Calculated properties

GGA-PBEsol predicts that InAlNSb (R3m) (remark: without LO-TO splitting) has a highest phonon wavenumber at q = 0 (without LO–TO splitting) of 668 cm⁻¹.